Computed values

| crystal | system | functional | remark | result |
|---|---|---|---|---|
| clean (110) surface of molybdenum | MoCl5 adsorbed on a full inhibitor layer of CF3COOH (bound by CF3COOH → C2OF3* + O* + ½ H2; 3.9 per nm²), 1.54 nm² cell, gas at 10 Pa | transition-state theory on rev-vdW-DF2//r2SCAN+rVV10 | not checked against measurements; with estimated vibrations | log10 of the equilibrium fractional coverage by the intact molecule, ignoring reactions (400 °C) -9.7 |
| clean (111) surface of copper | bis(ethylcyclopentadienyl)ruthenium adsorbed on a full inhibitor layer of methanesulfonic acid (bound by MeSO3H → CH3SO3* + ½ H2; 5.4 per nm²), less one molecule per cell,, 1.48 nm² cell, gas at 10 Pa | transition-state theory on rev-vdW-DF2//r2SCAN+rVV10 | not checked against measurements; the reference layer relaxed to a lower form; with estimated vibrations | log10 of the equilibrium fractional coverage by the intact molecule, ignoring reactions (250 °C) -8.3 |
| amorphous SiO2 with 4.1 OH/nm² | tetraisopropoxohafnium adsorbed on a full inhibitor layer of acetic acid (bound by AcOH + OH* → C2H3O2* + H2O; 3.4 per nm²), less one molecule per cell,, 1.45 nm² cell, gas at 10 Pa | transition-state theory on ωB97M-V//r2SCAN+rVV10 | not checked against measurements; one patch of a glass that a learned potential made; the slab has a lower form; with estimated vibrations | log10 of the equilibrium fractional coverage by the intact molecule, ignoring reactions (250 °C) -0.1 |
| clean (0001) surface of ruthenium | MoCl5 adsorbed on a full inhibitor layer of aniline (bound by aniline → C6H6N* + ½ H2; 1.9 per nm²), less one molecule per cell,, 1.57 nm² cell, gas at 10 Pa | transition-state theory on r2SCAN+rVV10 | not checked against measurements; with estimated vibrations | log10 of the equilibrium fractional coverage by the intact molecule, ignoring reactions (400 °C) 0.0 |
| amorphous Al2O3 with 7.2 OH per nm² | MoOCl4 adsorbed, 1.11 nm² cell, gas at 10 Pa | transition-state theory on r2SCAN+rVV10 | not checked against measurements; includes a surface proton's move; one patch of a glass that a learned potential made; the slab has a lower form | log10 of the equilibrium fractional coverage by the intact molecule, ignoring reactions (250 °C) -0.1 |
| β-phase Si3N4(0001) covered by 6.0 OH and 6.0 NH per nm² | (dimethylamino)trimethylsilane adsorbed, 1.50 nm² cell, gas at 10 Pa | transition-state theory on ωB97M-V//r2SCAN+rVV10 | not checked against measurements; the slab has a lower form | log10 of the equilibrium fractional coverage by the intact molecule, ignoring reactions (250 °C) -5.5 |
| clean (110) surface of tungsten | SiH3(NSi2H6) adsorbed, 1.13 nm² cell, gas at 10 Pa | transition-state theory on rev-vdW-DF2//r2SCAN+rVV10 | this method missed its lab check on desorption | log10 of the equilibrium fractional coverage by the intact molecule, ignoring reactions (250 °C) 0.0 |
| bare TiN(100) | pyridine adsorbed, 1.16 nm² cell, gas at 10 Pa | transition-state theory on r2SCAN+rVV10 | not checked against measurements | log10 of the equilibrium fractional coverage by the intact molecule, ignoring reactions (250 °C) -1.2 |